Calculated properties

non-crystalline InGaZnO<sub>4</sub>, In atom (bonded to 6 O; to 5 O without the defect; 3.49 Å from the defect) at an O vacancy with one H 2.7 Å away (charge -1; as H on metal; the missing O was bonded to 1 In and 2 Zn; the metals nearest to the vacant site are Zn at 1.2 Å, Zn at 1.8 Å, In at 2.3 Å, Ga at 2.9 Å and Ga at 2.9 Å) / DFT-r2SCAN (remark: not checked against measurements; a learned potential made the glass; metals trap two of the electrons, and in HSE06 such forms are almost never as stable as charge +1; without the cell's charged background, about 0.2 eV higher per unit of positive charge; with the core hole its sign may differ) / initial-state contribution to the In 1s binding energy shift from the average over In atoms in the defect-free film: 0.05 eV / defect-induced initial-state shift in the In 1s binding energy of the same atom: -0.02 eV
the reactant complex of the gas-phase protolysis Hf(N(CH3)2)3Cp + HCOOH → Hf(N(CH3)2)2(HCOO)Cp + HN(CH3)2, singlet / ωB97X-D3(BJ) / Hf–N distance (bond broken in the reaction): 2.15 Å / Hf-N MBO (bond broken on reaction): 0.70 / H–O distance (bond broken in the reaction): 1.07 Å / H-O MBO (bond broken on reaction): 0.74 / hafnium–oxygen distance for the bond that the reaction forms: 3.97 Å / Hf-O Mayer bond order (bond formed by the reaction): 0.05
amorphous InGaZnO_x (In/Ga/Zn molar ratio 1/3/2), H atom (neighbours Ga at 1.57 Å (which has 3 O), Zn at 1.93 Å (4 O); nearest O at 2.50 and 2.62 Å; H at 2.03 Å) at an O vacancy holding two H (charge 0; as two H on metals; the missing O was bonded to 2 Ga and 2 Zn; nearest metals Zn at 1.9 Å, Ga at 2.0 Å, Ga at 2.1 Å, Zn at 2.4 Å and Zn at 3.4 Å) / LAK on r2SCAN geometries (remark: such values missed their lab check, which had only other elements; a learned potential made the glass) / ²H quadrupole coupling constant C_Q: 0.090 MHz / η (EFG): 0.10
single Ag adatom at a type-A step edge (square microfacet) of Zr(0001) / transition-state theory on PBEsol (remark: the same calculation in r2SCAN+rVV10 missed its lab check on barriers) / rate constant k(25 °C) per path for descent of the step by hopping: 520 s⁻¹ / rate constant k(100 °C) per path for descent of the step by hopping: 41000 s⁻¹ / rate constant k(250 °C) per path for descent of the step by hopping: 5.9e+06 s⁻¹ / rate constant k(400 °C) per path for descent of the step by hopping: 9.3e+07 s⁻¹
the reaction BH2OC(CF3)(CHC(CF3)(O))* → BHOC(CF3)(CHC(CF3)(O))* + H* on Rh(100) / harmonic transition-state theory on r2SCAN+rVV10//rev-vdW-DF2 (remark: the same calculation in rev-vdW-DF2 missed its lab check on barriers) / log10 of the backward rate constant in site⁻¹ s⁻¹ at 300 °C and unit coverages: 6.8 / log10 γ at 300 °C, γ = reaction probability per gas-surface collision: 0.0
gas-phase ligand-exchange reaction SiHCl<sub>2</sub>CH<sub>3</sub> + Al(CH<sub>3</sub>)<sub>3</sub> → SiHCl(CH<sub>3</sub>)<sub>2</sub> + Al(CH<sub>3</sub>)<sub>2</sub>Cl / ωB97M-V//ωB97X-D3(BJ) (remark: not checked against measurements) / enthalpy of activation at 298 K (singlet pathway, from separated reactants): 65.5 kJ/mol
Ta(110) (clean surface), ordered monolayer of the phosphonic acid C8H19O3P (R-PO(OH)2 → RPO3* + H2, R = octyl) / optB88-vdW on rev-vdW-DF2 geometries (remark: not checked against measurements; a small difference, which magnifies errors) / reaction energy per additional molecule as coverage goes from 3.72 to 4.35 nm⁻² (negative if favourable): -3.8 eV / reaction energy per additional molecule as coverage goes from 4.35 to 5.21 nm⁻² (negative if favourable): -3.0 eV
amorphous InGaZnO_x (In/Ga/Zn molar ratio 3/1/1), nearest metal to an H on metal at an O vacancy holding one H (charge -1; with two electrons trapped on metals) / HSE06 on r2SCAN geometries (remark: such values missed their lab check; a learned potential made the glass; most sites may ionize in a larger cell; some sites include a lasting rearrangement of the glass; most sites are probably less stable than at charge +1) / mean absolute ⁷¹Ga quadrupolar coupling constant C_Q over 5 sites where that atom is Ga: 18.1 MHz / magnitude of the weakest ⁷¹Ga NMR quadrupolar coupling C_Q among 5 such Ga sites: 13.1 MHz / max abs(C_Q) of ⁷¹Ga for 5 sites with Ga as that atom: 26.8 MHz / 1σ dispersion of the absolute quadrupole coupling constant C_Q of gallium-71 over 5 sites occupied by gallium: 5.4 MHz
bare Ag(111), ordered monolayer of the carboxylic acid C3H6O2 (R-COOH → RCOO* + ½ H2, R = ethyl), 3.97 molecules per nm², 2 per cell / optB88-vdW on rev-vdW-DF2 geometries (remark: not checked against measurements; noisy by about 0.05 eV) / substrate work function before coating: 4.81 eV
amorphous Ga-Zn oxide (Ga:Zn = 1:1), Zn atom (bonded to 4 O; 3.58 Å from the defect) at interstitial H (charge -1; as a hydroxyl; nearest metals Ga at 2.5 Å, Zn at 2.6 Å, Zn at 2.8 Å, Zn at 2.8 Å and Ga at 3.1 Å) / LAK on r2SCAN geometries (remark: such values missed their lab check; a learned potential made the glass; metals trap two of the electrons; includes a lasting rearrangement of the glass) / nuclear quadrupole coupling constant C_Q of ⁶⁷Zn: 21.6 MHz
glassy TiO<sub>2</sub>, one triplet O2 molecule, at one cell's lowest site, centred 2 Å from the nearest atom of the undisturbed glass, closest contact O to O 2.34 Å / r2SCAN on r2SCAN+rVV10 geometries (remark: not checked against measurements; a learned potential made the glass; the search can miss sites where the gas takes an electron or reacts) / insertion energy (from the gas phase, negative when bound): 1.10 eV
reaction Ir(CH2CHCH2)(CH2CCH2)* → Ir(CH2CHCH2)* + CH2CCH2* on Si-terminated IrSi(011) (axes b < a < c) precovered with 15.3 Si per nm², 1.57 nm² cell / optB88-vdW//rev-vdW-DF2 (remark: this method puts whole depositions too far uphill; the surface itself rearranges; an adsorbed state may be short-lived; the layer is metastable) / surface reaction energy ΔE, each adsorbate in its own cell: -1.49 eV
amorphous In-Zn-O with In:Zn = 1:2, O vacancy with one H 3.9 Å away (charge 0; as H on metal; the missing O was bonded to 1 In and 3 Zn; the metals nearest to the vacant site are In at 1.9 Å, Zn at 1.9 Å, In at 2.4 Å, In at 2.6 Å and Zn at 3.2 Å) / LAK on r2SCAN geometries (remark: not checked against measurements; a learned potential made the glass; it may ionize in a larger cell; this form is never the stable one in HSE06) / RMS field spread σ<sub>B</sub> of the whole In, Ga and H EPR hyperfine pattern about its center of gravity: 178.5 mT / rms width of the whole ESR spectrum from In, Ga and H hyperfine coupling with the dominant nucleus omitted: 5.3 mT / effective fraction of the ~160-atom cell over which the spin is delocalised (participation ratio): 0.072
Cu (Fm-3m), solute Co on the (111) surface, unreconstructed, with the A step (close-packed, with a square microfacet), on the vicinal (557) surface with terraces 12.4 Å wide, one Co per 7.6 Å of step, with Co as an adatom on the terrace, in an fcc hollow / DFT-PBEsol (remark: converged only to about 0.04 eV) / ΔΦ relative to the clean surface: -0.36 eV
SiH<sub>3</sub>N(CH<sub>3</sub>)<sub>2</sub>* ⟶ N(CH<sub>3</sub>)<sub>2</sub>* + SiH<sub>3</sub>* on Co/Si-terminated CoSi(100) with a CH<sub>2</sub>CHCH<sub>2</sub> areal density of 3.4 per nm², 1.17 nm² cell / r2SCAN+rVV10//rev-vdW-DF2 (remark: the same calculation in rev-vdW-DF2 missed its lab check on clean surfaces' barriers; the layer rearranges into a higher form than its reference, and a lower one may exist; only an estimate, as no saddle converged; the slab's lower magnetic state isn't used) / saddle-point energy with respect to the gaseous reactant: 0.41 eV / transition-state destabilization relative to the clean surface, both energies referenced to the gas (positive = less stable): 1.64 eV
diffusion of the pair of substitutional Zn and a vacancy on Ru sites along the Σ3 (112)[1-10] symmetric tilt grain boundary in CsCl-type RuAl / DFT-PBEsol (remark: not checked against measurements) / E<sub>segr</sub> vs the same defect in bulk RuAl (<0 = bound): -0.66 eV
cubic Y<sub>2</sub>O<sub>3</sub>, Sc atom occupying an Y lattice site, charge +1, spin 1/2, on the Y site with 6 O at a mean 2.28 Å, about C1 symmetry, nucleus: O with 4 Y at 2.22 to 2.40 Å, 2.88 Å from the atom with the most spin / r2SCAN on HSE06 geometries (remark: in a test radical the isotropic part was over 25% off the all-electron value) / isotropic hyperfine interaction with the oxygen-17 nucleus: -18.4 MHz / electron–nuclear dipolar coupling constant T for ¹⁷O (A∥ = A<sub>iso</sub> + 2T): -19.2 MHz
amorphous In-Ga-O with In:Ga = 2:1, O atom (neighbours Ga at 1.91 Å (which has 6 O), In at 2.06 Å (5 O), In at 2.12 Å (6 O)), defect-free, quenched sample 5, 1 eV broadening, energy scale calibrated to ZnO's measured peak / r2SCAN with half a core hole (remark: such values missed their lab check; a learned potential made the glass) / X-ray absorption onset E<sub>onset</sub> at the O K edge (0.25 Mb criterion): 531.55 eV / O K-edge absorption centroid position in the 528–548 eV window: 538.93 eV / O K-edge NEXAFS peak position (1st of 4): 533.4 eV / O K-edge absorption peak energy (2nd of 4 peaks): 536.5 eV / energy position of peak 3 of 4 in the O K-edge absorption spectrum: 539.9 eV / O K-edge XAS peak position (4th of 4 peaks): 541.7 eV
hydroxylated wurtzite ZnO(0001) (5.6 bridging OH/nm²), surface Zn atom (bonded to 3 O, and to N of the adsorbate; 1.2 Å below the adsorbate-free surface's top heavy atom; one of 2 alike) beside intact adsorbed SiMe2(NMe2)2, coverage 0.92 per nm² / r2SCAN ΔSCF on r2SCAN+rVV10 geometries (remark: its lab check passed, but had no case like this; the slab has an unscreened polarization field; the slab's own field lowers the top's lines by roughly 0.2 eV against the substrate's; a bond of the surface opens) / Zn 2p3/2 BE shift from the substrate signal: 0.21 eV / Zn 2p3/2 initial-state shift vs. the substrate line: 0.17 eV
Cl transfer to the surface (WCl<sub>5</sub>* → WCl<sub>4</sub>* + Cl*) on the Si-terminated (112) slab of tetragonal WSi<sub>2</sub> with a preadsorbed I layer of 5.6 atoms nm⁻², 1.24 nm² cell / harmonic transition-state theory on r2SCAN+rVV10//rev-vdW-DF2 (remark: the same calculation in rev-vdW-DF2 missed its lab check on clean surfaces' barriers; the layer has a lower arrangement that the search missed; the surface itself rearranges; the layer rearranges into a higher form than its reference, and a lower one may exist; may include a further rebuilding of the surface; any barrier to entering the layer is left out; may be too fast, as any rise to the separated fragments isn't counted) / log10 of the probability of reaction per impinging gas molecule at 300 °C, provided the layer does not block it: -1.9
Sb-on-Si substitutional center near the interface of SiO<sub>2</sub> with the polar basal planes of 4H-SiC, 1.3 Å into the 4H-SiC from interface 2, the C face, (000-1), of 4H-SiC against SiO2, at a site bonded to 4 C, Fermi level at the VBM of 4H-SiC, against rhombohedral Sb and Si / DFT-r2SCAN (remark: one site in one model; includes a wider rearrangement of the stack; not converged with the cell's size; not checked against measurements) / E<sub>form</sub>(q = -1): 6.04 eV
OH(a) → H(a) + O(a) dissociation step on the Al-terminated Ni<sub>2</sub>Al<sub>3</sub>(10-11) facet / optB88-vdW//rev-vdW-DF2 (remark: not checked against measurements) / surface reaction energy ΔE, each adsorbate in its own cell: -0.87 eV
MoI<sub>2</sub>* → MoI* + I* on the Mo/Si-terminated (110) surface of tetragonal MoSi<sub>2</sub> / harmonic transition-state theory on r2SCAN+rVV10//rev-vdW-DF2 (remark: the same calculation in rev-vdW-DF2 missed its lab check on barriers; the saddle has no imaginary mode on a rigid slab) / log10 of the forward rate constant in s⁻¹ at 200 °C: 2.8 / log10 of the forward rate constant in s⁻¹ at 300 °C: 4.5 / log10 of the forward rate constant in s⁻¹ at 400 °C: 5.7 / log10 of the backward rate constant in site⁻¹ s⁻¹ at 300 °C and unit coverages: 10.9
gaseous TiF4(NHMe2), name: (dimethylamine)tetrafluorotitanium / G0W0@ωB97X-D3(BJ)//ωB97X-D3(BJ) (remark: not checked against measurements) / IE of occupied level 7, numbered from the top with degenerate levels merged: 15.1 eV / IE of occupied level 8, numbered from the top with degenerate levels merged: 15.2 eV / IE of occupied level 9, numbered from the top with degenerate levels merged: 15.4 eV / IE of occupied level 10, numbered from the top with degenerate levels merged: 15.9 eV / IE of occupied level 11, numbered from the top with degenerate levels merged: 16.5 eV / IE of occupied level 12, numbered from the top with degenerate levels merged: 17.1 eV
Pt(111) slab with a p(2×2) array of O adatoms in threefold fcc positions (¼ monolayer), C atom (in C9H9O3Ru; bonded to 3 C and Ru; one of 2 alike) of the adsorbed product of the step Ru(dmbd)(CO)3 → C9H9O3Ru* + H* (Ru(dmbd)(CO)3 dissociates at a C-H bond of one of the diene's methyls; dmbd = 2,3-dimethylbutadiene), coverage 0.94 per nm² / r2SCAN+rVV10 (remark: the program warned about the relaxation's electronic state; the product may have lower forms) / smallest bond length d(C–C): 1.43 Å / upper end of the C–C bond-length range: 1.47 Å / internuclear distance of the carbon-ruthenium bond: 2.45 Å / z − z(top heavy atom of the adsorbate-free surface): 1.9 Å
clean surface of Al<sub>2</sub>O<sub>3</sub> in the amorphous phase, Cl atom (in Cl3Zr; bonded to Zr, and to Al of the surface) of reacted ZrCl4 (split into Cl3Zr (on Al and O) and Cl (on Al)), coverage 0.90 per nm² / r2SCAN ΔSCF on r2SCAN+rVV10 geometries (remark: its lab check passed, but had no case like this; one small patch, and a learned potential made the glass; other products may be lower) / E<sub>B</sub>(Cl 2p3/2) (adsorbate-free surface E<sub>vac</sub> = 0, calibrated to one experimental line): 206.05 eV
GaN(10-10) (clean surface), etch step CCl4(g) → CCl3 (on 2 Ga) + Cl (on 1 Ga), where the CCl3 is held only through its Cl, with no bond from its C to the surface (CCl4 breaking its C-Cl bond), 0.99 nm² cell / r2SCAN+rVV10 (remark: not checked against measurements) / adsorption energy ΔE<sub>ads</sub> of the unreacted species (more negative = more strongly bound): -0.84 eV
bare (0001)-oriented Ru, band of the symmetric In-C stretch of CH3 bonded to In (one mode per cell) at the reacting site after the step InMe3 → InMe2* + Me*, 1.0 nm² cell / r2SCAN+rVV10 (remark: such values missed their lab check in r2SCAN+rVV10; the product may have lower forms) / ν̃_harm: 457 cm^-1 / harmonic wavenumber with deuterium substituted for hydrogen: 420 cm^-1
gaseous NHBr2, name: dibromoamine / binary-encounter-Bethe (BEB) theory on Hartree-Fock orbitals with an ωB97M-V threshold (remark: this method missed its lab check) / maximum total electron ionization cross section σ<sub>max</sub>: 9.89 Å²
HfZrO4 (Pc), F on O's site next to La on Hf's site, polar orthorhombic phase, Hf and Zr in alternate (001) planes, charge -1, spin 1/2, on the O site with 1 Hf and 2 Zr at a mean 2.11 Å, about C1 symmetry, nucleus: F with 2 Zr at 2.16 to 2.19 Å and 1 La at 2.44 Å, part of the defect, 2.16 Å from the atom with the most spin / r2SCAN on HSE06 geometries / site spin magnetisation (Voronoi-cell integration): 0.012 electrons
cubic Sc2O3 (Ia-3), Ru on Sc's site, on the 8a site with 6 O neighbours at a mean 2.12 Å / r2SCAN with HSE06 band edges (remark: less sure for a partly filled d or f shell; a charge may not be stable; the host's gap may be too narrow) / trap level E<sub>t</sub> − E<sub>v</sub> (-/4-): 5.40 eV / trap depth E<sub>c</sub> − E<sub>t</sub> (-/4-): 0.29 eV
reaction Ni(CH3CH(CH3)NC(CH3)NC(CH3)CH3)(iPr-amd)* → Ni(iPr-amd)* + CH3CH(CH3)NC(CH3)NC(CH3)CH3* on Al-terminated NiAl(100), iPr-amd: N,N'-diisopropylacetamidinate / harmonic transition-state theory on optB88-vdW//rev-vdW-DF2 (remark: the same calculation in rev-vdW-DF2 missed its lab check on barriers; only an estimate, as no saddle converged) / log10 of the forward rate constant in s⁻¹ at 200 °C: 6.0 / log10 of the forward rate constant in s⁻¹ at 300 °C: 7.2 / log10 of the forward rate constant in s⁻¹ at 400 °C: 8.1 / log10 of the backward rate constant in site⁻¹ s⁻¹ at 300 °C and unit coverages: -4.7